When RhCu3 (I4/mmm) is calculated with HSE12s, the computed energy gap is 0.00 eV. We ran r2SCAN meta-GGA on CuRuSrSi2 (I-4m2) and found that its enthalpy of formation is -0.47 eV/atom. When InMgCsBr2Cl4 (C2) is calculated with PET-OMat-S (machine-learned potential), the G_Hill is 5.36 GPa, the Young's modulus (Voigt–Reuss–Hill average) is 14.27 GPa, the polycrystalline Poisson's ratio ν (Hill average) is 0.330, the polycrystalline longitudinal sound velocity is 2.654 km s⁻¹, the transverse wave speed cT in a polycrystalline solid is 1.336 km s⁻¹ and the Debye temperature (elastic) is 136.1 K. We ran r2SCAN meta-GGA on Al3GaSc4N8 (R3m) and found that its enthalpy of formation is -1.58 eV/atom.